Calculated properties

- MgBeGe2P4 (space group I-4, No. 82): r²SCAN Hill shear modulus 48.10 GPa, E_Hill 120.4 GPa, elastic modulus C11 124.4 GPa, elastic modulus C12 56.32 GPa, elastic modulus C13 58.87 GPa, elastic modulus C33 129.6 GPa
- LaSc2Ga4 (space group Immm, No. 71): PET-MAD-S 1.6 (machine-learned potential) Hill shear modulus 46.18 GPa, E_Hill 112.6 GPa, Poisson's ratio (Voigt–Reuss–Hill average) 0.220, polycrystalline P-wave velocity 4.810 km/s, vt (polycrystal) 2.884 km/s, Debye temperature derived from elastic moduli 340.6 K
- RbAgHgSe2 (space group I-4m2): GGA-PBEsol Hill shear modulus 10.34 GPa, E_Hill 27.64 GPa, Poisson's ratio (Voigt–Reuss–Hill average) 0.336, polycrystalline P-wave velocity 2.463 km/s, vt (polycrystal) 1.223 km/s, Debye temperature derived from elastic moduli 137.1 K
- HgZn4SeTe4 (space group R3m): PET-OMat-S+D3(BJ) (machine-learned potential) Hill shear modulus 19.44 GPa, E_Hill 51.26 GPa, elastic modulus C11 76.02 GPa, elastic modulus C12 32.49 GPa, elastic modulus C13 29.42 GPa, elastic modulus C33 89.32 GPa